DFT results

Sr2SnO4 in P21/m
functional: PBEsol
volume: 18 Å³/atom

Al2Ge in #194
functional: rVV10
volume: 23 Å³/atom

BiAsSe in #12, at 1 GPa
functional: r2SCAN+D3(BJ)
volume: 27 Å³/atom

Cd3HgSe4 in R3m
functional: DD-r2SCANH
computed band gap: 1.0 eV

CdSc2S4 in #111, on the lattice of CdAl2S4
functional: r2SCAN
static permittivity: 9

AgPd3AuSn in #1
functional: r2SCAN
volume: 17 Å³/atom

Cd2SnSiAs4 in #121, +3.6% uniaxial strain along [100]
functional: LDA
volume: 25 Å³/atom

Ba4PbO5 in I4, +3% biaxial strain in the (001) plane, other dimensions held
functional: evGW0@r2SCAN
computed band gap: 3.7 eV

VRh in #10, +1% biaxial strain in the (001) plane
functional: HSE06
remark: without LO-TO splitting
top optical phonon: 302 cm-1

wurtzite ZnS, +1.5% uniaxial strain along [1-100]
functional: PBEsol
computed band gap: 2.1 eV
experiment: unstrained ZnS (2H, P63mc): band gap = 3.91 eV (2 K, gap at Gamma)

RbKCaSnO4 in #10, +1.5% biaxial strain in the (001) plane
functional: r2SCAN
longest distance from Rb to its first shell of neighbours: 2.958 Å
strain normal to the (001) plane: -0.772 %

GaAl4N3As2 in #160
functional: MACE-MPA-0 (machine-learned potential)
energy of formation: -0.8 eV/atom

NaOsF6 in #148
functional: r2SCANh
volume: 13 Å³/atom

Co2Al2SiGe in #74
functional: r2SCAN
net moment: 0.2 μB/atom

In6AsSb5 in P3m1
functional: HISS
computed smallest direct gap: 0.170 eV

KLiCu2Br4 in #23
functional: SCAN
energy of formation: -1.2 eV/atom